Calculated properties

Compound	Space group	Case	Method	Remark	Result
monoclinic Ba2 In1 Ir1	Cm	-	r²SCAN+rVV10	-	principal component of the electric field gradient at the iridium site -26.2 ×10²¹ V/m²; iridium electric field gradient (EFG) asymmetry parameter 0.97; Ir quadrupolar coupling magnitude 518 MHz; Ir NQR frequency ν_NQR (highest line) 297 MHz; principal component of the electric field gradient at the indium site 20.3 ×10²¹ V/m²; indium electric field gradient (EFG) asymmetry parameter 0.81
trigonal Cu2 Mg2 Sb4 Sr3	P-3m1	-	HSE06 with spin–orbit coupling	-	thermoelectric power of the undoped crystal parallel to the c axis at 300 K 65 uV/K
ilmenite-type TiSnO3	R-3	Eu on Sn's site	r²SCAN+rVV10 with HSE06 band edges	-	(+/0) defect level above the top of the valence band 0.03 eV
orthorhombic Co10 La1 Y1	Pmmm	-	r²SCAN with spin–orbit coupling	-	orbital contribution to the La magnetic moment with spins oriented along the a axis -0.027 μB; orbital contribution to the Y magnetic moment with spins oriented along the a axis -0.030 μB; orbital contribution to the La magnetic moment with spins oriented along the c axis -0.019 μB; orbital contribution to the Y magnetic moment with spins oriented along the c axis -0.025 μB
Sr2Ir12Si7	P-6	-	r2SCAN	-	Ranganathan–Ostoja-Starzewski anisotropy index 0.63
rhombohedral Ir1 Ni1 Rh1 Ru1	R3m	-	r2SCAN	-	principal component of the electric field gradient at the iridium site 4.08 ×10²¹ V/m²; iridium electric field gradient (EFG) asymmetry parameter 0.00
orthorhombic Ir1 La2 Mg4 Ni1	Amm2	-	r2SCAN	-	principal component of the electric field gradient at the iridium site -28.2 ×10²¹ V/m²; iridium electric field gradient (EFG) asymmetry parameter 0.97
triclinic Li8 Nb2 O9	P-1	Cl_O, 2i site at (0.42, 0.36, 0.06)	r²SCAN with HSE06 band edges	further charges may be stable	(+/0) defect level below the bottom of the conduction band 0.88 eV
rhombohedral LaAlO3	R-3c	Mg on Al's site next to a vacancy of Al	r2SCAN	a level of Mg_Al–v_Al may be missing	metastable (−/2−) defect level above the top of the valence band 0.59 eV; metastable (2−/3−) defect level above the top of the valence band 0.54 eV; metastable (3−/4−) defect level above the top of the valence band 0.81 eV
tetragonal Al2 Be1 N4 Si1	I-42m	-	r2SCAN	signs depend on the cell's orientation	nonlinear optical coefficient d14 -0.64 pm/V
rhombohedral As3 Pt1 Se4 Y8	R-3m	-	r2SCAN	-	Ranganathan–Ostoja-Starzewski anisotropy index 0.98
CaAgSeF	P4/nmm	-	HSE06 with spin–orbit coupling	-	thermoelectric power of the undoped crystal at 900 K with density-of-states scattering -1071 uV/K
monoclinic Cr2 K3 S6 Sc1	C2/m	-	r²SCAN with spin–orbit coupling	-	orbital moment μL of Cr for spins parallel to [0.47 0 1] -0.018 μB; orbital moment μL of Cr for spins parallel to [1 0 −0.11] -0.017 μB
Zn4B6O13	I-43m	Mn on Zn's site, in the growth that favours it most	r²SCAN with HSE06 band edges	-	defect formation energy at mid-gap 0.05 eV
Pt₃Sn(111) in contact with LaOBr(001) (matlockite structure)	-	-	r²SCAN+rVV10	-	film–substrate separation 3.14 Å
Cu2CdSiSeS3	Cm	-	r2SCAN	-	Cu a-axis RMS displacement at 298 K 0.125 Å; square root of the b-axis mean-square displacement of Cu at 298 K 0.130 Å; rms thermal displacement of Cu atoms parallel to c at 298 K 0.127 Å; Cd a-axis RMS displacement at 298 K 0.115 Å; square root of the b-axis mean-square displacement of Cd at 298 K 0.117 Å; rms thermal displacement of Cd atoms parallel to c at 298 K 0.129 Å
Ti2AuSn	I4/mmm	-	r2SCAN	-	Au quadrupolar coupling magnitude 350 MHz; Au NQR frequency ν_NQR (highest line) 175 MHz
tetragonal B1 Ir1 Ni2 Sc1	P4/mmm	-	r2SCAN	-	principal component of the electric field gradient at the iridium site -24.3 ×10²¹ V/m²; iridium electric field gradient (EFG) asymmetry parameter 0.00; Ir quadrupolar coupling magnitude 479 MHz; Ir NQR frequency ν_NQR (highest line) 239 MHz
monoclinic manganese disulfide	C2/m	-	r²SCAN with spin–orbit coupling	-	magnetocrystalline anisotropy constant 0.096 MJ/m³; magneto-crystalline anisotropy energy E_MCA 0.033 meV per magnetic atom
tetragonal Au1 Mn1 Pd2	P4/mmm	-	r²SCAN with spin–orbit coupling	-	orbital contribution to the Mn magnetic moment with spins oriented along the c axis 0.006 μB; orbital contribution to the Pd magnetic moment with spins oriented along the c axis 0.008 μB; m_orb(Mn) for M ∥ [110] 0.011 μB; m_orb(Pd) for M ∥ [110] 0.004 μB; m_orb(Au) for M ∥ [110] 0.016 μB
Mg3Te2Se	Cc	Mn on Mg's site, site 4a at 0.03 0.42 0.02, in the growth that favours it most	r²SCAN+rVV10 with HSE06 band edges	further charges may be stable	defect formation energy at mid-gap 0.14 eV
monoclinic B2 Eu1 H6	C2/m	-	r²SCAN with spin–orbit coupling	-	orbital moment μL of Eu for spins parallel to [0.47 0 1] -0.008 μB; orbital moment μL of Eu for spins parallel to [1 0 0.01] -0.004 μB
CrRhPt2	I4/mmm	-	r2SCAN	-	principal component of the electric field gradient at the platinum site 3.47 ×10²¹ V/m²; platinum electric field gradient (EFG) asymmetry parameter 0.00
CuHgPO4	C2/m	-	r2SCAN	-	principal component of the electric field gradient at the mercury site -41.5 ×10²¹ V/m²; mercury electric field gradient (EFG) asymmetry parameter 0.45
ScVFe2	P4/mmm	-	r²SCAN with spin–orbit coupling	-	orbital contribution to the Sc magnetic moment with spins oriented along the c axis -0.006 μB; orbital contribution to the Fe magnetic moment with spins oriented along the c axis 0.055 μB; orbital contribution to the Sc magnetic moment with spins oriented along the a axis -0.009 μB; orbital contribution to the Fe magnetic moment with spins oriented along the a axis 0.055 μB
orthorhombic Ag1 Sc1 Se2	P2₁2₁2₁	-	r2SCAN	-	Se a-axis RMS displacement at 298 K 0.097 Å; square root of the b-axis mean-square displacement of Se at 298 K 0.106 Å; rms thermal displacement of Se atoms parallel to c at 298 K 0.103 Å
triclinic F5 K1	P-1	-	r2SCAN	-	electron DOS effective mass 14 mₑ; effective density of states at the conduction band edge at 300 K 1.3e+21 per cm³; CB1–CB2 separation 0.08 eV; hole eff. mass 2.2 mₑ; density of states effective mass of holes 12 mₑ; effective density of states at the valence band edge at 300 K 1.1e+21 per cm³
LaTe3	Cmcm	electrons	r²SCAN with spin–orbit coupling	The undoped crystal's own electrons and holes change the coefficient by 10 μV/K or more up to 10²¹ per cm³ at 300 K, up to 10²¹ at 600 K and up to 10²¹ at 900 K, and the second set's often at heavier doping and lower temperature too. Those values hang on the overlap, and on giving electrons and holes the same relaxation time. r2SCAN can close a real gap. HSE06 gives these bands no gap	largest ratio of power factor to scattering time at 600 K 0.90 ×10¹⁰ W/(m K² s); largest ratio of power factor to scattering time at 900 K 2.0 ×10¹⁰ W/(m K² s)
tetragonal Co4 Fe4 Ni5	I4/m	-	r²SCAN with spin–orbit coupling	-	magnetocrystalline anisotropy constant 0.15 MJ/m³; magneto-crystalline anisotropy energy E_MCA 0.010 meV per magnetic atom; anisotropy field 0.20 T; magnetic hardness parameter κ 0.24; upper limit of the energy product 265 kJ/m³
anatase TiO2	I41/amd	interstitial Ni, in the growth that favours it most	r²SCAN with HSE06 band edges	-	formation energy at the VBM for charge state +4 -7.60 eV; formation energy at the VBM for charge state +3 -6.59 eV; formation energy at the VBM for charge state +2 -4.78 eV
CrRh3Ir2	P21/m	-	r²SCAN with spin–orbit coupling	-	magnetocrystalline anisotropy constant 2.47 MJ/m³; magneto-crystalline anisotropy energy E_MCA 1.3 meV per magnetic atom
tetragonal Fe3 Mn2 Zn1	P4/mmm	-	r²SCAN with spin–orbit coupling	-	orbital contribution to the Mn magnetic moment with spins oriented along the c axis 0.003 μB; orbital contribution to the Zn magnetic moment with spins oriented along the c axis -0.002 μB; orbital contribution to the Mn magnetic moment with spins oriented along the a axis 0.008 μB; orbital contribution to the Zn magnetic moment with spins oriented along the a axis -0.003 μB